Simulation summary

Q: What does PBEsol give for a (100)-oriented surface of FePtCu (Imm2, no. 44) (d_slab = 5.4 Å)?
A: The calculated band gap is 0.0 eV.

Task: estimate the HSE06 result for a (11-20)-oriented surface of KHBr2 (P6_3/mmc, no. 194) (d_slab = 12.8 Å).
Answer: calculated band gap 5.5 eV

Q: What does PBEsol+DMFT give for Mn3Co (I4/mmm, no. 139)?
A: The calculated band gap is 0.0 eV.

Task: estimate the r2SCAN+D3(BJ) result for In3GaTe2Se2 (Cm, no. 8).
Answer: calculated band gap 0.3 eV

Task: estimate the HSE06 result for the (110) surface of ScPd2Ga (Fm-3m) (11.1 Å film).
Answer: calculated band gap 0.0 eV

Q: What does vdW-DF3-opt1 give for a (010) film of AgInTiS3 (about 8 Å thick (on the ordered crystal's own axes), with Hg for the outermost In)?
A: The calculated band gap is 0.0 eV.

Q: What does PBEsol give for LiPoO2Br (P2_1/m, no. 11)?
A: The calculated band gap is 3.3 eV.

Q: What does HSE06+D3 give for a two-dimensional (2D) nanosheet of Cu2ZrS3 (P2_1/m, no. 11) (2 ML) (remark: doubtful: the cells may differ in a second way, such as a distortion that only some of them made, so their differences needn't come from the stated change)?
A: The calculated band gap is 1.5 eV.

Task: estimate the HSE06+D3(BJ) result for a (110)-oriented surface of RbKBrI (P4/mmm, no. 123) (d_slab = 6.9 Å).
Answer: calculated band gap 5.1 eV

Q: What does HSE06+D3 give for SbSeCl (C2/m, no. 12)?
A: The calculated band gap is 1.5 eV.

Q: What does BEEF-vdW give for a (001)-oriented surface of BaIrP (Cmce, no. 64) (d_slab = 15.4 Å)?
A: The calculated band gap is 0.0 eV.

Task: estimate the HSE06 result for Sc4Sb2PS (Cmmm).
Answer: calculated band gap 0.0 eV

Q: What does TPSS give for CsKScInO4 (P-1)?
A: The calculated band gap is 2.8 eV.

Q: What does HSE06 give for a (100)-oriented surface of BeZn4S5 (I-4m2, no. 119) (d_slab = 3.7 Å)?
A: The calculated band gap is 4.1 eV.

Task: estimate the HSE06 result for a sheet of CoSBr (C2/m) (1 layer).
Answer: calculated band gap 2.3 eV

Q: What does r2SCAN+SOC give for a (100)-oriented surface of V5Mo2 (C2/m, no. 12) (d_slab = 4.5 Å)?
A: The calculated band gap is 0.0 eV.